According to optB88-vdW//rev-vdW-DF2, the reaction HMe-amd* → Me-amd* + H* on Al-terminated Ni2Al3(10-11) (HMe-amd: N,N'-dimethylacetamidine, Me-amd: N,N'-dimethylacetamidinate) (remark: not checked against measurements) has a reaction energy at infinite separation of the adsorbed species of -0.60 eV.
According to rev-vdW-DF2, the surface reaction cyclo[C(CH3)(SiH2)CHCHCHCH]* -> cyclo[C(CH3)(SiH)CHCHCHCH]* + H* on Si-terminated ZrSi2(021) (cell setting with c < a < b) (remark: not checked against measurements) has a reaction energy at infinite separation of the adsorbed species of -0.26 eV.
According to HSE06-D3(BJ)//r²SCAN+rVV10 with a ωB97M-V cluster correction, the etch step (*Ge)Ge(OH)3 + H2O(g) → *GeH + Ge(OH)4(g) (H2O breaking the last Ge-Ge back bond; once the site has reacted with 2 H2O) on H-terminated Ge(111) (one H per surface Ge atom) (1.25 nm² cell) (remark: not checked against measurements; may include the relief of strain in an etched pit) has an E_rxn (non-interacting products minus non-interacting reactants) of -0.06 eV, a relative energy of the adsorbed product state (separated reactants = 0) of -0.50 eV and a desorption energy E_des of the volatile product of 0.43 eV.
At the r²SCAN+rVV10//rev-vdW-DF2 level, the reaction CH3CH2I* → CH2CH2I* + H* on Ru(0001) precovered with 2.5 acac per nm² (1.59 nm² cell, acac: acetylacetonate) (remark: not checked against measurements; an adsorbed state may be short-lived) shows a reaction energy at infinite separation of the adsorbed species of 1.04 eV.
At the RPBE//r²SCAN+rVV10 level, the ligand transfer F* + PCl3 → Cl* + PFCl2, which hands Cl to a top Zn atom (originally bonded to 4 F and 1 O) on fluorinated wurtzite ZnO(10-10), with 11.9 F per nm² (1.34 nm² cell) (remark: not checked against measurements; the product has a lower form; the surface is metastable, as it has a lower form) shows an energy of the separated products relative to the separated reactants of 0.64 eV and a ΔE_des of the gaseous product of -0.43 eV.
According to rev-vdW-DF2, the reaction Ni(dmap)* → Ni* + dmap* on Al/Ni-terminated NiAl(110) precovered with 5.3 Al(CH3) per nm² (0.94 nm² cell, dmap: 1-dimethylamino-2-propoxide) (remark: this method puts whole depositions too far uphill; an adsorbed state may be short-lived) has a reaction energy at infinite separation of the adsorbed species of -0.56 eV.
At the optB88-vdW//rev-vdW-DF2 level, Hf(NH3)Br2* → Hf(HBr)(NH2)Br* on Hf/N-terminated HfN(100) (remark: this method puts whole depositions too far uphill) shows a reaction energy at infinite separation of the adsorbed species of 1.43 eV.
At the rev-vdW-DF2 level, the reaction SiH3CH3* → SiH2CH3* + H* on Si-terminated PtSi(011) (axes b < a < c) precovered with 3.8 CH2CHCH2 per nm² (1.58 nm² cell) (remark: not checked against measurements) shows a reaction energy at infinite separation of the adsorbed species of -0.41 eV.